First-principles data

r2SCAN with semicore states predicts that an O atom (bonded to 2 In and 2 Zn at 2.04 to 2.13 Å) in amorphous In-Ga-Zn oxide (In:Ga:Zn = 2:1:2) (defect-free, quenched sample 5) (remark: such values missed their lab check; a learned potential made the glass) has a quadrupole coupling C_Q of ¹⁷O of -2.41 MHz. r2SCAN+rVV10 predicts that the band of the bend of NH bonded to two Si (the 3rd highest in wavenumber of 4 such; one mode per cell) at the reacting site after the step N-H* + SiCl4 → N-SiCl3* + HCl on β-Si3N4(0001) with 6.0 NH2 and 6.0 NH per nm² (1.5 nm² cell) (remark: not checked against measurements; the product may have lower forms) has an infrared intensity (per cell, field normal to the surface) of 9.9 km/mol. r2SCAN+rVV10 gives a shorted capacitor of tetragonal (P42/nmc) ZrO2 (100) between O-ended RuO2(100) electrodes (8 cation planes thick, clamped to the polar phase's lattice, pseudocubic indices, fourfold axis in the plane along the polar phase's long axis, rutile RuO2 strained to fit the film, single domain) (remark: not checked against measurements) a lower principal strain of the electrode to fit the film (positive if tensile) of -3.5 % and a higher principal strain of the electrode to fit the film (positive if tensile) of -0.8 %. r2SCAN ΔSCF on r2SCAN+rVV10 geometries gives a Cl atom (bonded to Si of the surface) of reacted ClF3 (split into Cl (on Si) and 3 × F (on Si)) on hydrogen-passivated Si(110) surface with one H per outermost Si atom (coverage 0.80 per nm²) (remark: other products may be lower) a core-level Cl 2p3/2 binding energy (from the vacuum level of the adsorbate-free surface, calibrated to one measured line) of 203.72 eV. PBEsol + harmonic transition-state theory on rescaled r2SCAN geometries and vibrations gives interstitial C diffusion in hafnium(III) nitride (HfN) (space group Fm-3m) (at rest C takes a site of N and pushes that atom out) (remark: not checked against measurements; most of the impurity would be trapped at vacancies, so a measured diffusivity would be lower; reaching this path from the most stable site may cost more) a log10 of the diffusivity in m²/s (100 °C) of -39.2, a log10 of the diffusivity in m²/s (400 °C) of -24.8, a log10 of the diffusivity in m²/s (800 °C) of -18.1, an activation energy of diffusion (Arrhenius slope at 400 °C) of 2.39 eV and a log10 of the diffusion prefactor D0 in m²/s (400 °C) of -6.9. PBEsol on HSE06 geometries predicts that Cu on Si's site in 3C-SiC (space group F-43m) (3C polytype, charge -1, spin 1, about C3v symmetry, nucleus: Cu with 4 C at 1.99 to 2.02 Å, part of the defect and with the most spin) (remark: transition-metal guests' couplings missed their lab check; the orbital term is left out, and may be large) has an axial ⁶³Cu hyperfine coupling b (A∥ = a + 2b) of -41.0 MHz. rev-vdW-DF2 gives CH2C(C)CH on Al/Cu-terminated θ-CuAl2(101) a shortest bond from adsorbate C to surface Al of 1.97 Å, a shortest bond from adsorbate C to surface Cu of 2.01 Å, a longest C-C bond length within the adsorbate of 1.46 Å and a C-H bond length within the adsorbate of 1.10 Å. harmonic transition-state theory on r2SCAN+rVV10//rev-vdW-DF2 gives the reaction MoCp(CO)2(NO)* + O* → Mo(CO)2(NO)* + cyclo[CH(O)CHCHCHCH]* on Mo(111) (remark: the same calculation in rev-vdW-DF2 missed its lab check on barriers; an adsorbate's ring lies on the surface, and has nearly left its metal; the path's real top is probably higher; only an estimate, as no saddle converged) a log10 of the forward rate constant in s⁻¹ (200 °C, per site at unit coverages) of -12.8, a log10 of the forward rate constant in s⁻¹ (300 °C, per site at unit coverages) of -8.5 and a log10 of the forward rate constant in s⁻¹ (400 °C, per site at unit coverages) of -5.4.